Computed values

HSE06 run on NaF3 (Pnnm) finished: theoretical Eg^dir = 4.56 eV
r2SCAN run on HfMgB₄ (Immm) finished: atomic volume = 10 Å^3/atom
HSE06 run on LiGeSbTe3 (Cc) finished: theoretical band gap = 0.7 eV
HSE06 run on gallium orthoniobate (GaNbO₄) (P2/c) finished: theoretical Eg^dir = 4.82 eV
HSE06 run on GaO (Imm2) finished: theoretical Eg^dir = 2.97 eV
PBEsol run on PtPdLi₂H₂ (Pmmm) finished: square-wire resistivity ρ (w = 8 nm, T = 300 K, SOC included) = 6.4 μΩ cm
r²SCAN+rVV10 run on NiSiSe (Pca2₁) finished: lowest optic-mode frequency ω_opt,min = 131 1/cm, maximum zone-center phonon frequency with LO-TO splitting = 417 1/cm
HSE06 run on NaBi3O4I2 (Amm2) finished: formation energy from the elements = -1.2 eV atom⁻¹
HSE06 run on BiF3 (R-3) finished: theoretical band gap = 5.8 eV
HSE06 run on HgCdI4 (P-4m2) finished: theoretical band gap = 2.4 eV
r2SCAN run on AlGaO₃ (R3c) finished: attenuation length at a wavelength of 30.4 nm from time-dependent DFT = 18.4 nm, attenuation length at a wavelength of 58.4 nm from time-dependent DFT = 5.2 nm, TD-DFT reflectivity R at λ = 30.4 nm = 1.07 %, TD-DFT reflectivity R at λ = 58.4 nm = 27.9 %
r²SCAN+rVV10 run on Na2WSe4 (Pnma) finished: atomic volume = 29 Å^3/atom